{"formula": "Cu/Ru(0001) (single adatom)", "xc": "PBEsol", "remark": "the same calculation in r2SCAN+rVV10 missed its lab check on metal adatoms", "E_ads (vs. isolated atom, negative = bound) [eV]": -3.622}
{"formula": "Pt/Ag(111) (single adatom)", "xc": "PBEsol", "remark": "the same calculation in r2SCAN+rVV10 missed its lab check on metal adatoms", "E_ads (vs. isolated atom, negative = bound) [eV]": -4.244}
{"formula": "Ir/Cu(100) (single adatom)", "xc": "PBEsol", "remark": "the same calculation in r2SCAN+rVV10 missed its lab check on metal adatoms", "E_ads (vs. isolated atom, negative = bound) [eV]": -5.741}
{"formula": "Bi/Ir(111) (single adatom)", "xc": "RPBE", "remark": "the same calculation in r2SCAN+rVV10 missed its lab check on metal adatoms", "E_ads (vs. isolated atom, negative = bound) [eV]": -3.646}